Simulation summary

orthorhombic PdCd2Ga [Fmmm]
functional: hybrid DFT (HSE06)
theoretical band gap E_g: 0.00 eV

cubic RhGe2 [Fm-3m], constrained to the RhSn2 lattice
functional: DFT (r2SCAN)
theoretical band gap E_g: 0.00 eV

tetragonal InAl4Sb5 [I-4]
functional: r2SCAN+D3(BJ)
theoretical band gap E_g: 1.48 eV

triclinic YCuTe2O8 [P-1], constrained to the YCuW2O8 lattice
functional: SOGGA
theoretical band gap E_g: 0.00 eV

tetragonal lead titanate, (110)-plane biaxial strain: +2%, cell clamped out of plane
functional: DFT (r2SCAN)
theoretical band gap E_g: 2.21 eV

L12 TiPd3 [Pm-3m], ε_biax = +0.75% in the (111) plane
functional: hybrid DFT (HSE06)
theoretical band gap E_g: 0.00 eV

SrMg2Hf2O7 [I4/mmm]
functional: AK13
theoretical band gap E_g: 4.55 eV

rhombohedral perovskite lanthanum aluminate, applied [1-100]–[11-20] shear of +0.75%
functional: r2SCAN0
remark: doubtful: the cell may not be fully relaxed
theoretical band gap E_g: 6.30 eV
observed: unstrained LaAlO3 (perovskite, R-3c): band gap 5.6 eV

rhombohedral copper aluminum ditelluride [R-3m]
functional: DFT (r2SCAN)
theoretical band gap E_g: 0.00 eV
observed: CuAlTe2 (chalcopyrite, I-42d): band gap 2.06 eV (300 K)

antiferroelectric potassium cyanide, applied [001]–[100] shear of +2.25%
functional: HLE17
theoretical band gap E_g: 6.38 eV

orthorhombic Pb2SbAsO4I2 [Amm2]
functional: evGW0@r2SCAN
theoretical band gap E_g: 2.76 eV

tetragonal Hf2RhZn [P4/mmm]
functional: HISS
theoretical band gap E_g: 0.00 eV

monoclinic Cs2HgPbS4 [C2]
functional: DFT-PBEsol
theoretical band gap E_g: 1.05 eV

rhombohedral InSc3SeTe5 [R3m]
functional: HSE06+D3(BJ)
theoretical band gap E_g: 0.83 eV

rhombohedral CaHfN2 [R-3m]
functional: r2SCAN+SOC
theoretical band gap E_g: 0.82 eV

AgAuAl2Se4 [I-4]
functional: SCAN+rVV10
theoretical band gap E_g: 0.97 eV

rhombohedral Cr4Te3Se5 [R3]
functional: DFT (r2SCAN)
theoretical band gap E_g: 0.00 eV

YGaF6 [Fm-3m], +2% biaxial strain in the (001) plane, other dimensions held
functional: DD-r2SCANH
theoretical band gap E_g: 12.83 eV

trigonal GaAl2Sb3 [P3m1], under an applied pressure of 6 GPa
functional: GW (G₀W₀@PBE)
theoretical band gap E_g: 1.30 eV

tetragonal CuAgCoBr4 [I-4], +1.5% axial strain in the [110] direction
functional: r2SCAN+rVV10
theoretical band gap E_g: 1.16 eV

tetragonal Cu2GaBSe4 [I-4]
functional: PBEsol+D3(BJ)
theoretical band gap E_g: 1.06 eV

tetragonal Mn5Fe3N2 [I4/mmm]
functional: PBEsol+DMFT
theoretical band gap E_g: 0.00 eV

hexagonal Mg5ZnO6 [P-6m2]
functional: DD-r2SCANH
theoretical band gap E_g: 6.01 eV

rhombohedral Cd5SSe4 [R3m]
functional: hybrid DFT (HSE06)
theoretical band gap E_g: 1.51 eV

Pt5InAs [P4/mmm]
functional: TM
theoretical band gap E_g: 0.00 eV

hexagonal Lu2Mg [P63/mmc], constrained to the Lu2In lattice
functional: SG4
theoretical band gap E_g: 0.00 eV

rhombohedral ScInN2 [R-3m], under an applied pressure of 15 GPa
functional: DSH
theoretical band gap E_g: 3.44 eV

tetragonal LuOs2Al2B [P4/mmm]
functional: DFT-PBEsol
theoretical band gap E_g: 0.00 eV

tetragonal HfZrCu2 [P4mm], constrained to the HfZrAg2 lattice
functional: DFT-PBEsol
theoretical band gap E_g: 0.00 eV

trigonal Pb2SnSTe2 [P-3m1]
functional: GW (G₀W₀@PBEsol)
theoretical band gap E_g: 0.52 eV

cubic CuAg [Fd-3m]
functional: HSE12
theoretical band gap E_g: 0.00 eV

PoO2 [Fm-3m]
functional: DFT-PBEsol
theoretical band gap E_g: 1.53 eV